HSE06 predicts that interstitial F in c-indium(III) oxide (remark: the guest may have taken a host atom's site) has a shortest F–In bond length, q = +1 of 2.23 Å.